Simulation summary

Task: estimate the HSE06-D3(BJ)//r2SCAN+rVV10 result for the reaction CH(CH3)2* → H* + C3H6(g) (β-hydride elimination; the group's β H atom goes to a surface Ge atom that is two bonds from its site) at the two atoms of one dimer (Ge-CH(CH3)2 and Ge-H) on otherwise clean Si(001)-2×1, with its top layer of Ge (2.36 nm² cell) (remark: not checked against measurements; a state with two lone dangling bonds may have a lower, spin-polarized form).
Answer: ΔE_rxn (to separated products) 2.04 eV, reaction energy (to the adsorbed products, before desorption) 1.16 eV and E_des of the gas-phase product 0.88 eV